ωB97X-D3(BJ) predicts that the insertion reaction TaBr₅ + GeH₂ → Ta(GeH₂Br)Br₄ in the gas phase (remark: the bond is only partly broken in the product) has a Ta–Br distance in the product (broken bond) of 2.79 angstrom, a Mayer bond index for the cleaved Ta-Br bond in the product of 0.49, a newly formed Ta–Ge bond distance in the product of 2.61 angstrom, a BO_Mayer(Ta–Ge) of the new bond in the product of 0.85, a newly formed Ge–Br bond distance in the product of 2.40 angstrom and a BO_Mayer(Ge–Br) of the new bond in the product of 0.75.

ωB97X-D3(BJ) predicts that the bimolecular gas-phase exchange TaHBr₄ + SiH₄ → TaH₂Br₃ + SiH₃Br has a Ta–Br bond distance (reacting bond, first reactant) of 2.41 angstrom, a Mayer bond order in reactant 1 of the Ta–Br bond involved in the reaction of 1.21, a Hirshfeld charge q_Ta in reactant 1 of 0.47 e, a reacting Si-H bond distance in reactant 2 of 1.48 angstrom, a Si-H Mayer BO (reacting bond, reactant 2) of 0.96 and a silicon partial charge in reactant 2 (Hirshfeld scheme) of 0.29 e.